DFT results

Si₃Ge₂Sn(112̄0) slab (P3m1), 8.1 Å film with H-terminated surfaces by PBEsol -> surface energy referenced to the bulk and molecular H₂ 0.206 J m-2
PdAu (P4/nmm) by LDA (remark: doubtful: it includes the strain energy of another functional's geometry) -> enthalpy of formation 0.01 eV/atom
2H-GaSb(112̄0) slab, 6.5 Å thin film by PBEsol -> E_surf 0.51 J m-2
smithsonite (ZnCO₃) (R3̄c), neutral C self-interstitial, supercell size: 40 atoms, reference: pure elements by PBE+D3 (remark: doubtful: it includes the strain energy of another functional's geometry) -> defect formation energy 5.02 eV
InAlN₂ (I4̄2d), neutral Al-on-In antisite defect, supercell size: 32 atoms, reference: pure elements by PBEsol -> defect formation energy -2.47 eV
Li₂GaAlO₄ (C2/m) by PBEsol (remark: doubtful) -> hole conductivity effective mass (directional harmonic mean) 1.155 m_0
KMgScN2 (P-4m2) by r2SCAN -> cell parameter a 3.911 Å, unit cell dimension c 6.252 Å
hexagonal Pd₂Ge (P6̄2m) by PET-OMAD-S (machine-learned potential) -> volume 14.7 Å^3/atom